{"formula": "In5TiSc4", "sg": "P4/mmm", "case": "(110) facet, 8.8 Å film", "xc": "r2SCAN+rVV10", "remark": "doubtful: it includes the strain energy of another functional's geometry", "surface energy [J m⁻²]": 1.25}
{"formula": "BeBaPH", "sg": "P3m1", "case": "(11-20) facet, 17.9 Å film", "xc": "HSE", "surface energy [J m⁻²]": 0.54}
{"formula": "KScSe2", "sg": "R-3m", "case": "(11-20) surface, 5.9 Å film", "xc": "GGA-PBEsol", "surface energy [J m⁻²]": 0.63}
{"formula": "IrTiO4", "sg": "Pmn2_1", "case": "(010) facet, 9.1 Å film", "xc": "DFT-LDA", "remark": "doubtful: it includes the strain energy of another functional's geometry", "surface energy [J m⁻²]": 1.34}
{"formula": "SrCa4Ag2", "sg": "P21/m", "case": "(001) surface, 8.2 Å film", "xc": "HSE", "remark": "doubtful: it includes the strain energy of another functional's geometry", "surface energy [J m⁻²]": 0.49}
{"formula": "NiCo4", "sg": "Immm", "case": "(001) facet, 6.1 Å film", "xc": "GGA-PBEsol", "surface energy [J m⁻²]": 2.92}
{"formula": "SrNiCu2", "sg": "R-3m", "case": "(10-10) surface, 5.9 Å film", "xc": "r²SCAN", "surface energy [J m⁻²]": 1.40}
{"formula": "Y5P4S", "sg": "I4/m", "case": "(100) facet, 8.8 Å film", "xc": "GGA-PBEsol", "surface energy [J m⁻²]": 1.17}
{"formula": "Al2SrBa2As4", "sg": "C2/m", "case": "(010) facet, 8.3 Å film", "xc": "GGA-PBEsol", "surface energy [J m⁻²]": 0.86}
{"formula": "Cd3S2Te", "sg": "Imm2", "case": "(100) facet, 8.5 Å film", "xc": "PBEsol+D3(BJ)", "remark": "doubtful: it includes the strain energy of another functional's geometry", "surface energy [J m⁻²]": 0.60}
{"formula": "Al4PAsSb2", "sg": "P3m1", "case": "(11-20) surface, 10.3 Å film", "xc": "optB88-vdW", "remark": "doubtful: it includes the strain energy of another functional's geometry", "surface energy [J m⁻²]": 0.61}
{"formula": "Mg4IrPtAl2", "sg": "P-6m2", "case": "(11-20) surface, 8.6 Å film", "xc": "PET-OMat-S (machine-learned potential)", "surface energy [J m⁻²]": 1.19}
{"formula": "SnNiSb", "sg": "R-3m", "case": "(0001) facet, 21.1 Å film", "xc": "HSE", "remark": "doubtful: it includes the strain energy of another functional's geometry", "surface energy [J m⁻²]": 0.42}
{"formula": "TiRuFeGe", "sg": "F-43m", "case": "(110) surface, 8.3 Å film", "xc": "r2SCAN+rVV10", "remark": "doubtful: the cells may be in different spin or electronic states, so their differences needn't come from the stated change", "surface energy [J m⁻²]": 2.78}
{"formula": "Bi4SnSc5", "sg": "I4/m", "case": "(100) facet, 9.4 Å film", "xc": "vdW-DF3-opt2", "remark": "doubtful: it includes the strain energy of another functional's geometry", "surface energy [J m⁻²]": 0.94}
{"formula": "InPdTi", "sg": "P6_3/mmc", "case": "(10-10) facet, 8.0 Å film", "xc": "PET-OMAD-S (machine-learned potential)", "surface energy [J m⁻²]": 1.69}
{"formula": "BiRuAs", "sg": "P2_1/c", "case": "(001) facet, 9.0 Å film", "xc": "r2SCAN+SOC", "remark": "doubtful: it includes the strain energy of another functional's geometry", "surface energy [J m⁻²]": 0.96}
{"formula": "HgCaO2", "sg": "P6_3/mmc", "case": "(11-20) facet, 3.6 Å film", "xc": "SOGGA", "remark": "doubtful: it includes the strain energy of another functional's geometry", "surface energy [J m⁻²]": 0.50}
{"formula": "Co2AgSn4", "sg": "R-3m", "case": "(10-11) surface, 7.1 Å film", "xc": "PET-OMat-S (machine-learned potential)", "surface energy [J m⁻²]": 0.71}
{"formula": "Mg2YAu2", "sg": "I4/mmm", "case": "(100) surface, 4.0 Å film", "xc": "r2SCAN+SOC", "remark": "doubtful: it includes the strain energy of another functional's geometry", "surface energy [J m⁻²]": 1.07}
{"formula": "SnInPd2Sr", "sg": "P4/nmm", "case": "(100) facet, 7.0 Å film", "xc": "SevenNet-l3i5 (machine-learned potential)", "surface energy [J m⁻²]": 0.58}
{"formula": "CoRh", "sg": "P-3m1", "case": "(10-10) facet, 9.0 Å film", "xc": "SevenNet-0 (machine-learned potential)", "surface energy [J m⁻²]": 2.01}
{"formula": "In5Al", "sg": "Cmmm", "case": "(100) surface, 10.1 Å film", "xc": "GGA-PBEsol", "surface energy [J m⁻²]": 0.41}
{"formula": "CuAuF6", "sg": "R-3", "case": "(11-20) facet, 10.6 Å film", "xc": "r²SCAN", "surface energy [J m⁻²]": 0.51}